Ge dangling bond (backed by two Ge and one Si) with added H near the interface of SiO2 on relaxed Si0.25Ge0.75(001), located in Si<sub>0.25</sub>Ge<sub>0.75</sub>, interface 2 at a distance of 0.5 Å
functional: DFT (r2SCAN)
remark: one site in one model; a lower structure may be missing; the same calculation in HSE06 missed its lab check
binding energy (positive if bound) relative to interstitial H 8.6 Å into the Si0.25Ge0.75 (Fermi level at the VBM of Si0.25Ge0.75): 2.16 eV
binding energy (positive if bound) relative to interstitial H 8.6 Å into the Si0.25Ge0.75 (Fermi level at mid-gap of Si0.25Ge0.75): 2.15 eV
binding energy (positive if bound) relative to interstitial H 8.6 Å into the Si0.25Ge0.75 (Fermi level at the CBM of Si0.25Ge0.75): 1.68 eV